| Formula | Space group | Functional | Imaginary part of the interband dielectric function at 0.5 eV | Imaginary part of the interband dielectric function at 0.75 eV | Imaginary part of the interband dielectric function at 1 eV | Imaginary part of the interband dielectric function at 1.25 eV | Imaginary part of the interband dielectric function at 1.5 eV | Imaginary part of the interband dielectric function at 2 eV |
|---|---|---|---|---|---|---|---|---|
| CaLaRh<sub>4</sub>Ge<sub>4</sub> (calcium lanthanum rhodium germanide) | #123 | DFT-r2SCAN | 35 | 26 | 27 | 26 | 19 | 14 |